DFT results

compound & space group & case & method & remark & ΔE_sub [eV] \\
\hline
GaInSSe & P2/m, No. 10 & substitutional Pb impurity at the In site (PbIn), sublattice concentration 1/8 & hybrid DFT (HSE06) & doubtful: it includes the strain energy of another functional's geometry & 1.9 \\
CN2TiZr2 & P3m1, No. 156 & substitutional Ta impurity at the Zr site (TaZr) (next to 3 C and 3 N), sublattice concentration 1/8 & optB88-vdW & doubtful: it includes the strain energy of another functional's geometry & 1.0 \\
C2LiLuO6 & R-3, No. 148 & substitutional Hg impurity at the Li site (HgLi), sublattice concentration 1/4 & DFT (r2SCAN) & - & 5.6 \\
CdGePAs & Cc & S substituting for P, 1 in 8 & DFT-LDA & doubtful: it includes the strain energy of another functional's geometry & 0.0 \\